clean ruthenium (0001) surface, (tert-butylimido)tris(dimethylamido)tantalum adsorbed on a full inhibitor layer of butanethiol (bound by BuSH → C4H9S* + ½ H2; 5.7 per nm²), A = 1.57 nm² per cell / r2SCAN+rVV10 / minimum interatomic distance between Ta of the adsorbed molecule and H of the inhibitor layer: 3.25 Å / z-position of the precursor Ta relative to the top heavy atom of the undisturbed layer: 3.7 Å / adsorbate net charge from Bader analysis: 0.02 e